At the r2SCAN, against HSE06's band edges level, the $\mathrm{P_{S}}$ defect in Ag$_3$Al$_5$S$_9$ in #1 shows a defect's acceptor level, above the valence-band top of 0.49 eV and a defect's deepest level, from the nearer band edge of 0.49 eV. At the r2SCAN meta-GGA level, SbS2 in C2/m shows an electronic permittivity by r2SCAN of 10.69. According to G0W0@r2SCAN (with r2SCAN's spin-orbit coupling added), alpha-PbO2-type SnO$_2$ has a theoretical least direct gap by G0W0 with spin-orbit coupling of 3.70 eV and a theoretical excess of the least direct gap over the band gap by G0W0 with spin-orbit coupling of 0.00 eV. According to r2SCAN meta-GGA, Zr$_5$Ni$_2$Sb in #140 has a density of 7.23 g/cm³, an energy above competing phases of 79 meV/atom, a cohesive energy of 5.50 eV/atom and a states at Fermi level of 0.87 per eV per atom. At the r2SCAN+rVV10 level, a (001)-oriented surface of KNbSe$_2$ in #8 (remark: may be polar) shows a surface energy of 0.6 J/m². According to r2SCAN meta-GGA, the $\mathrm{H_{i}}$ defect in Ti$_{16}$Os$_{16}$Ir$_{16}$Ga$_{15}$Ge in #121 has a binding energy of one added H atom of -1.13 eV, a volume that one added H atom takes up of 4.0 Å³ and a change of the cell's net moment with one H atom added of 0.00 μB. At the r2SCAN meta-GGA level, LiZn$_2$BO$_4$ in #7 shows a volume of 9 Å³ per atom. According to r2SCAN+rVV10, the (100) surface of MgAl2O4 spinel in Fd-3m has a surface energy of 1.6 J/m². When MgAl2O4 (spinel, Fd-3m) is measured, the mean surface energy is 1.8 J/m² (surface enthalpy, average over faces, derived indirectly, oxide melt solution calorimetry).